DFT results

Q: What does r2SCAN meta-GGA give for a Sn_Ga center (14-fold site) in Rh2NiGa3 [P4/mmm, tetragonal] (substituted fraction x = 1/12)?
A: The ΔE_sub is 1.11 eV.

Q: What does optB86b-vdW give for Ca3AuIn3SiGe [P-6, hexagonal]?
A: The DOS near EF (about ±0.4 eV) is 0.242 states/eV per atom.

Task: estimate the GGA-PBEsol result for TaSnSe2 [P-6m2, hexagonal].
Answer: heat of formation -0.67 eV atom⁻¹

Task: estimate the WC result for a Pt_Pd center (site 4 of 4) in Sc2Pd9Te [P4/mmm, tetragonal] (with 5.56% platinum) (remark: doubtful).
Answer: DOS near EF (about ±0.4 eV) 0.613 states/eV per atom

Q: What does GGA-PBEsol give for the (110) surface of Fe5PtPdNi3 [P4mm] (5.5 Å film)?
A: The DOS near EF (about ±0.2 eV) is 0.946 states/eV per atom and the largest local magnetic moment (spin contribution) is 3.191 μB.

Task: estimate the HSE06 hybrid DFT result for MgPbF6 [R-3] (remark: doubtful).
Answer: calculated maximum gap around the Fermi energy 5.442 eV

Task: estimate the r2SCAN meta-GGA result for Sr2BaBN3 [P4/mmm, tetragonal].
Answer: cell volume per atom 19.1 A^3/atom

Q: What does GGA-PBEsol give for the (110) surface of LaYAg2 [P4/mmm] (7.7 Å film)?
A: The surface formation energy is 0.99 J/m².

Task: estimate the r2SCAN meta-GGA result for In2Al3GaP4As2 [C2, monoclinic].
Answer: calculated band gap 1.72 eV

Q: What does vdW-DF-cx give for a neutral Fe vacancy (next to 3 Fe and 9 Ni) in Fe4PdNi7 [P-1] (24-atom cell)?
A: The DOS near EF (about ±0.4 eV) is 1.030 states/eV per atom, the spin polarisation in the vicinity of the Fermi level is -58.54 %, the net spin magnetic moment per cell is 28.99 μB and the largest local magnetic moment (spin contribution) is 2.884 μB.

Task: estimate the PET-OMat-S (machine-learned potential) result for Nb6Mo5Pt [Immm, orthorhombic].
Answer: heat of formation -0.18 eV atom⁻¹

Task: estimate the r2SCAN meta-GGA result for the (110) surface of Sc5Rh4Sn [P4/mmm] (8.9 Å film).
Answer: work function 3.89 eV

Q: What does MACE-MPA-0 (machine-learned potential) give for Ca3Nb3Ir6Al2Zn [F222, orthorhombic]?
A: The G_Hill is 32.86 GPa, the Young's modulus (Voigt–Reuss–Hill average) is 89.26 GPa, the highest Γ-point phonon frequency of the simulation cell is 269.0 cm^-1, the mixing energy relative to CaNbIr2Al and CaNbIr2Zn in the I-4m2 structure is -2.836 meV atom⁻¹, the isotropic Poisson ratio (VRH) is 0.358 and the isotropic aggregate VP is 3.955 km s⁻¹.

Q: What does r2SCAN meta-GGA give for Ag substituting for Rh in Ir2RhGa4 [I4/mmm] (1 in 4)?
A: The ΔE_sub is 2.04 eV.

Q: What does DFT-LDA give for a Ge_P center in In5NP4 [I-4, tetragonal] (substituted fraction x = 1/16)?
A: The calculated E_gap (HOMO-LUMO) is 0.000 eV.

Q: What does r²SCAN+SOC give for CaLa2Pt2 [P4/mbm, tetragonal]?
A: The DOS near EF (about ±0.4 eV) is 0.764 states/eV per atom.

Q: What does GGA-PBEsol give for a neutral V_Fe center in RbFe2Te3 [Cmcm, orthorhombic] (simulation box of 24 atoms)?
A: The average outward displacement of the defect's nearest neighbors is -0.037 Å and the greatest distance moved by any host atom is 0.166 Å.

Task: estimate the r2SCAN meta-GGA result for Ta2NbAl2(101) surface [P4/mbm, tetragonal] (12.4 Å thick layer).
Answer: DOS near EF (about ±0.2 eV) 0.473 states/eV per atom

Q: What does r²SCAN+rVV10 give for TiMo2TaSe8 [Pmm2]?
A: The DOS near EF (about ±0.4 eV) is 0.543 states/eV per atom.

Task: estimate the GGA-PBEsol result for a neutral V_As center in Y4BiAsTe2 [P2/m, monoclinic] (simulation box of 32 atoms).
Answer: DOS near EF (about ±0.4 eV) 0.443 states/eV per atom

Task: estimate the PET-OMat-S (machine-learned potential) result for KRbReBr6 [F-43m, cubic] (remark: not the ground state).
Answer: G_Hill 4.47 GPa, Young's modulus (Voigt–Reuss–Hill average) 11.58 GPa, highest Γ-point phonon frequency of the simulation cell 204.9 cm^-1, isotropic Poisson ratio (VRH) 0.296, isotropic aggregate VP 1.911 km s⁻¹ and polycrystalline transverse sound velocity 1.028 km s⁻¹

Q: What does r2SCAN meta-GGA give for HgZn2Te3(010) surface [Cc, monoclinic] (6.6 Å thick layer)?
A: The surface formation energy is 0.25 J/m².

Q: What does GGA-PBEsol give for a neutral V_Pd center (site 2 of 3) in Sr2CaPd4In3 [P-4m2, tetragonal] (30-atom supercell, elemental reference states) (remark: doubtful: it relaxed to a cell whose proportions differ from the given one's by over 8%)?
A: The energy of formation is 0.86 eV.

Task: estimate the SevenNet-l3i5 (machine-learned potential) result for CsTiO6I(11-20) surface [P312, trigonal] (5.2 Å thick layer).
Answer: surface formation energy 0.44 J/m²